hybrid DFT (HSE06) run on trigonal Pt₃Ag₂ intermetallic (P-3m1) finished: computed electronic band gap = 0.0 eV
PBEsol+SOC run on rhombohedral LiMn₂IO₆ (R3) finished: largest on-site spin moment = 4.188 μB, largest absolute orbital contribution to an atom's magnetic moment = 0.026 μB